DFT results

crystal; space group; case; theory; defect formation energy at mid-gap under the most favorable growth conditions [eV]
2H-AuAlO2; P63/mmc; interstitial H; the study of a defect (r²SCAN+rVV10, against HSE06's band edges); 2.80
ZnBeTe2; P-4m2; interstitial H; the study of a defect (r²SCAN, against HSE06's band edges); 1.82
As1 Ge1 Si11; Cm, no. 8; phosphorus substituting for silicon; the study of a defect (r²SCAN, against HSE06's band edges); -0.69
Cu2 Ge1 Hg1 Se3 Te1; Cm, no. 8; hydrogen at an interstitial site; the study of a defect (r²SCAN+rVV10, against HSE06's band edges); 1.39
MgCdSiS4; I-4; Li on Mg's site; the study of a defect (r²SCAN+rVV10, against HSE06's band edges, with one trapped carrier's self-interaction removed); -0.14
Br1 I3 In4 Mg1 Sn1 Te4; P3m1, no. 156; hydrogen at an interstitial site; the study of a defect (r²SCAN+rVV10, against HSE06's band edges); 1.31
Ca2SiS4; Pnma; Na on Ca's site; the study of a defect (r²SCAN+rVV10, against HSE06's band edges, with one trapped carrier's self-interaction removed); -0.17
Al1 Be2 Cu1 Mg4 Te20 Zn12; I-4, no. 82; lithium substituting for zinc; the study of a defect (r²SCAN, against HSE06's band edges, with one trapped carrier's self-interaction removed); -0.19